Simulation summary

Crystal	System	Functional	Remark	Result
gaseous InMe(SiMe3)⁺	singlet, cation of: methyl(trimethylsilyl)indium	ωB97X-D3(BJ)	-	zero-point energy 4.026 eV
gaseous V(OiPr)⁺	quartet, cation of: isopropoxovanadium	ωB97X-D3(BJ)	-	zero-point energy 2.675 eV
gaseous IrCl(NH2)⁻	triplet, anion of: amidochloroiridium	ωB97X-D3(BJ)	-	zero-point energy 0.676 eV; lowest harmonic wavenumber 110 cm-1; highest harmonic wavenumber 3635 cm-1
gaseous Ga(OH)⁺	doublet, cation of: hydroxogallium	ωB97X-D3(BJ)	-	zero-point energy 0.323 eV
gaseous ZrCl4(OMe2)⁻	doublet, anion of: tetrachloro(dimethyl ether)zirconium	ωB97X-D3(BJ)	-	zero-point energy 2.362 eV
gaseous InMe(NH2)⁻	singlet, anion of: amido(methyl)indium	ωB97X-D3(BJ)	a structure keeps a stray imaginary mode	zero-point energy 1.540 eV; highest harmonic wavenumber 3638 cm-1
gaseous MnOBr	name: bromooxomanganese	ωB97X-D3(BJ)	-	zero-point energy 0.066 eV
gaseous Si(vinyl)Cl2⁻	singlet, anion of: dichloro(vinyl)silicon	ωB97X-D3(BJ)	-	zero-point energy 1.223 eV; lowest harmonic wavenumber 73 cm-1; highest harmonic wavenumber 3172 cm-1
gaseous mmp⁻	singlet, anion of: 1-methoxy-2-methyl-2-propoxyl radical	ωB97X-D3(BJ)	-	zero-point energy 4.221 eV
gaseous ZrH3	name: zirconium trihydride	ωB97X-D3(BJ)	-	zero-point energy 0.400 eV
gaseous Mo(CO)2(NO)	name: dicarbonyl(nitrosyl)molybdenum	ωB97X-D3(BJ)	-	zero-point energy 0.644 eV; lowest harmonic wavenumber 70 cm-1; highest harmonic wavenumber 2094 cm-1
gaseous GeEt	name: ethylgermanium	ωB97X-D3(BJ)	-	zero-point energy 1.722 eV; lowest harmonic wavenumber 117 cm-1; highest harmonic wavenumber 3124 cm-1
gaseous BiMe3⁺	doublet, cation of: trimethylbismuth	ωB97X-D3(BJ)	-	zero-point energy 2.955 eV
gaseous c-C4F7⁻	singlet, anion of: heptafluorocyclobutyl radical	ωB97X-D3(BJ)	-	zero-point energy 1.113 eV
gaseous tBuF	name: tert-butyl fluoride	ωB97X-D3(BJ)	-	zero-point energy 3.379 eV
gaseous GeH(GeH3)⁺	doublet, cation of: (germyl)hydridogermanium	ωB97X-D3(BJ)	-	zero-point energy 0.800 eV; lowest harmonic wavenumber 94 cm-1; highest harmonic wavenumber 2279 cm-1
gaseous B(PH3)	name: (phosphine)boron	ωB97X-D3(BJ)	a ground state's spin is unsure	zero-point energy 0.712 eV; lowest harmonic wavenumber 217 cm-1; highest harmonic wavenumber 2519 cm-1
gaseous Si(NMe2)2(OiPr)	name: bis(dimethylamido)(isopropoxo)silicon	ωB97X-D3(BJ)	-	zero-point energy 7.242 eV
gaseous Mo(OAc)3⁻	quintet, anion of: tris(acetato)molybdenum	ωB97X-D3(BJ)	-	zero-point energy 4.163 eV
gaseous Ti(NEtMe)⁺	triplet, rearranged, cation of: (ethylmethylamido)titanium	ωB97X-D3(BJ)	-	zero-point energy 3.025 eV
gaseous MoO(Me-amd)⁺	singlet, cation of: (N,N'-dimethylacetamidinato)oxomolybdenum	ωB97X-D3(BJ)	-	zero-point energy 3.703 eV
gaseous ZnEt2(PMe3)⁺	doublet, cation of: diethyl(trimethylphosphine)zinc	ωB97X-D3(BJ)	-	zero-point energy 6.621 eV
gaseous GaH⁺	doublet, cation of: gallium monohydride	ωB97X-D3(BJ)	-	zero-point energy 0.089 eV; harmonic wavenumber 1441 cm-1
gaseous WI2⁺	quartet, cation of: tungsten diiodide	ωB97X-D3(BJ)	-	zero-point energy 0.034 eV
gaseous SnMeF⁻	doublet, anion of: fluoro(methyl)tin	ωB97X-D3(BJ)	-	zero-point energy 0.974 eV; lowest harmonic wavenumber 91 cm-1; highest harmonic wavenumber 3110 cm-1
gaseous GeH2(iBu)	name: dihydrido(isobutyl)germanium	ωB97X-D3(BJ)	-	zero-point energy 3.723 eV
gaseous SiF2(OMe)⁻	singlet, anion of: difluoro(methoxo)silicon	ωB97X-D3(BJ)	-	zero-point energy 1.272 eV; lowest harmonic wavenumber 60 cm-1; highest harmonic wavenumber 3051 cm-1
gaseous GeH3(OiPr)	name: isopropoxygermane	ωB97X-D3(BJ)	-	zero-point energy 3.336 eV
gaseous WClBr3⁺	doublet, cation of: tribromochlorotungsten	ωB97X-D3(BJ)	-	zero-point energy 0.116 eV; lowest harmonic wavenumber 62 cm-1; highest harmonic wavenumber 477 cm-1
gaseous WF5(OH)⁺	doublet, cation of: pentafluoro(hydroxo)tungsten	ωB97X-D3(BJ)	-	zero-point energy 0.664 eV; lowest harmonic wavenumber 118 cm-1; highest harmonic wavenumber 3609 cm-1
gaseous RuF2Cl⁻	quintet, anion of: chlorodifluororuthenium	ωB97X-D3(BJ)	-	zero-point energy 0.094 eV
gaseous SnH3(NMe2)	name: (dimethylamido)trihydridotin	ωB97X-D3(BJ)	-	zero-point energy 2.792 eV